{"formula": "Cu2SiO3", "sg": "Cmc21, orthorhombic", "case": "-0.8% biaxial strain parallel to (100)", "xc": "HSE06+D3(BJ)", "remark": "without LO-TO splitting", "highest optical phonon frequency at Γ [1/cm]": 1170}
{"formula": "MgCd2Te3", "sg": "Cmc21, orthorhombic", "case": "ε_[001] = -1.5%, uniaxial", "xc": "TM", "theoretical direct band gap [eV]": 1.663}
{"formula": "RbKLiAs", "sg": "P21/m, monoclinic", "xc": "HSE06 hybrid DFT", "remark": "without LO-TO splitting", "highest optical phonon frequency at Γ [1/cm]": 482}
{"formula": "MgFe2O3", "sg": "C2/m, monoclinic", "case": "under 1.5 GPa pressure", "xc": "DFT (PBEsol)", "remark": "not the ground state", "atomic volume [Å^3/atom]": 9}
{"formula": "Sb2Se2BrCl", "sg": "Cm, monoclinic", "xc": "BEEF-vdW", "theoretical energy band gap [eV]": 1.1}
{"formula": "Na3MnH6", "sg": "R-3, rhombohedral", "case": "-1.2% biaxial strain parallel to (11-20)", "xc": "DFT (PBEsol)", "largest local magnetic moment (spin contribution) [Bohr magnetons]": 1.671, "strain energy per atom [meV atom⁻¹]": 0.648, "mean in-plane normal stress in the tension-positive convention [GPa]": -0.794}
{"formula": "MnCr2Se4", "sg": "P-1, triclinic", "xc": "HSEsol", "remark": "doubtful", "theoretical energy band gap [eV]": 1.4}
{"formula": "Ni2In3", "sg": "P-3m1", "case": "+1% biaxial strain in the (11-20) plane", "xc": "r2SCAN meta-GGA", "frequency of the lowest Γ-point optical mode (negative values denote imaginary frequencies) [1/cm]": 108.6}